Calculated properties

compound, symmetry, system, theory, remark, result
clean Ru(0001), -, "N atom (in C2H6N; bonded to 2 C, and to 2 Ru of the surface) of the adsorbed product of the step Ti(NMe2)4 → Ti(NMe2)3* + NMe2*, θ = 0.99 nm⁻²", PBEsol ΔSCF on r2SCAN+rVV10 geometries, "its lab check passed, but had no case like this; the product may have lower forms", BE(N 1s) relative to the Fermi edge with single-line experimental calibration 398.66 eV
one Y atom on free-standing monolayer GaS with one S vacancy in the upper face, -, -, rev-vdW-DF2 on r2SCAN+rVV10 geometries, "not checked against measurements; a trap on the path costs more to leave; from below, a trap on the path costs more to leave; the highest hop lies on one face, not in the crossing; leaving the opening costs more", "E_a for penetration of the sheet from above, from the landing site 1.13 eV; energy barrier for penetration through the sheet from below, measured from the landing site 0.50 eV"
rutile titanium(IV) oxide, "P42/mnm, tetragonal", "substitutional Zn impurity at the Ti site, net charge 0 e", r²SCAN, such values missed their lab check, O 1s binding energy shift relative to defect-free bulk in the initial-state approximation (single atom 3.5 Å from the defect centre) -0.08 eV; O 1s binding energy shift relative to defect-free bulk in the initial-state approximation (single atom 3.6 Å from the defect centre) 0.25 eV; O 1s binding energy shift relative to defect-free bulk in the initial-state approximation (single atom 4.3 Å from the defect centre) 2.29 eV; O 1s binding energy shift relative to defect-free bulk in the initial-state approximation (single atom 4.7 Å from the defect centre) 0.19 eV
diamond cubic elemental silicon, "Fd-3m, cubic", "In-Na pair (In_{Si}–Na_{i}), charge 0, atom: In with 4 Si at 2.45 to 2.61 Å and 1 Na at 2.59 Å, part of the defect", PBEsol ΔSCF on r2SCAN geometries, "such values missed their lab check, which had only other elements; one k-point can split like atoms by about 0.3 eV", In 3d BE shift referenced to the indium-on-silicon defect with charge -1 0.53 eV
amorphous In-Ga-Zn-O (In:Ga:Zn = 1:4:1), -, "Ga atom (bonded to 4 O; 3.41 Å from the defect) at an O vacancy holding two H (charge 0; as two H on metals; the missing O was bonded to 3 Ga; nearest metals Ga at 1.8 Å, Ga at 2.0 Å, Ga at 2.4 Å, Ga at 2.8 Å and Zn at 3.2 Å)", HSE06 on r2SCAN geometries, such values missed their lab check; a learned potential made the glass, ⁷¹Ga quadrupolar coupling constant C_Q -10.4 MHz
C on Si's site with added H near the interface of HfO2/SiO2 on Si0.75Ge0.25(001) strained to Si, -, "3.1 Å into Si0.75Ge0.25 from interface 1 (top (001) face of Si0.75Ge0.25, in contact with SiO2)", HISS, one site in one model; the same calculation in HSE06 missed its lab check, defect transition level (0/-1) above E_V of Si0.75Ge0.25 0.99 eV
"Br adsorbed on clean TiN(100), coverage 16.8 nm⁻²", -, "reaction Br(g) → Br(surface), surface unit cell of 0.71 nm²", rev-vdW-DF2//r2SCAN+rVV10, "not checked against measurements; a rebuilt layer, which a real surface needn't reach; the slab may be too thin", mean energy change of the reaction on going from zero to this coverage -2.19 eV
β-gallium sesquioxide, -, "F-Li pair (F_{O}–Li_{Ga}), ground-state configuration in each charge state", DD-r2SCAN, not checked against measurements, "(0/+1) level relative to the valence band maximum 1.82 eV; linear pressure coefficient of ε(+1/0) − E_VBM -10 meV/GPa; d(E_C − E_T)/dp, +1/0 level 54 meV/GPa"
the aqueous equilibrium [NbF5(H2O)2] + F⁻ ⇌ [NbF6]⁻ + 2 H2O, -, -, LC-ωPBE-D3(BJ)/SMD//B3LYP-D4 with no outer waters, the same calculation in ωB97M-V/SMD missed its lab check; the method's mean absolute error on like measurements is 8.8 log units, base-10 logarithm of the binding constant K at 25 °C 27.4
amorphous SiO2 with 4.1 OH groups/nm², -, "C atom (in C3H6O; bonded to O and 2 C, and to O of the surface) of reacted acetone (inserted into a surface Si-O bond), θ = 0.69 nm⁻²", r2SCAN+rVV10, "one small patch, and a learned potential made the glass; the surface is metastable, as it has a lower form; other products may be lower", C–O bond length 1.44 Å; d_min(C–C) 1.51 Å; largest bond length d(C–C) 1.52 Å; bond length between adsorbate C and surface O 1.42 Å; height above the topmost non-hydrogen atom of the adsorbate-free surface -0.9 Å
dissociation of SiF2(OSiH3)⁻ into SiF(OSiH3) and F⁻ in the gas phase, -, -, ωB97M-V//ωB97X-D3(BJ), not checked against measurements, ΔE_diss(0 K) 3.41 eV
fluorinated α-Al2O3(0001) with 15.3 F/nm², -, "reaction Al* + F* + HCl(g) → AlCl* + HF(g) at a top Al atom (originally bonded to 3 O and 3 F), surface unit cell of 1.37 nm²", rev-vdW-DF2//r2SCAN+rVV10, not checked against measurements, ΔE_uptake of the ligand 1.10 eV
amorphous In-Ga-Zn-O (In:Ga:Zn = 4:2:3), -, "In atom (bonded to 6 O; 3.56 Å from the defect) at interstitial H (charge -1; as H on metal; nearest metals In at 1.8 Å, Zn at 1.8 Å, Ga at 2.8 Å, In at 2.9 Å and Zn at 3.0 Å)", HSE06 on r2SCAN geometries, "such values missed their lab check, which had only other elements; a learned potential made the glass; usually not the lowest form at this charge", C_Q(¹¹⁵In) -175 MHz
hydroxylated (-111) face of monoclinic-phase HfO2 bearing 2.3 terminal and 2.3 bridging OH groups per square nanometer, -, "Cl atom (bonded to Al, and to Hf of the surface) of intact adsorbed AlMe2Cl, θ = 0.76 nm⁻²", r2SCAN+rVV10, -, Cl–Al bond length 2.27 Å; bond length between adsorbate Cl and surface Hf 2.68 Å; height above the topmost non-hydrogen atom of the adsorbate-free surface 0.9 Å
"polar orthorhombic (Pca21) Hf0.5Zr0.5O2 with Y on 3.12% of the cation sites, Sc on 3.12% of the cation sites and compensating vacancies on 1.56% of the O sites", -, "stress-free, one quasi-random Hf15Zr15YScO63 cell, lowest unconstrained path found for polarization reversal in 32 formula units", r2SCAN+rVV10, -, transition-state volume per cation 33.63 Å^3; calculated band gap (at the transition state) 4.20 eV
bare MgO(100) surface, -, "reaction MoO2Cl2 → MoO2Cl* + Cl* (dissociative adsorption), surface cell area 1.41 nm²", ωB97M-V//r2SCAN+rVV10, not checked against measurements, E_ads before reaction (negative = bound) -1.70 eV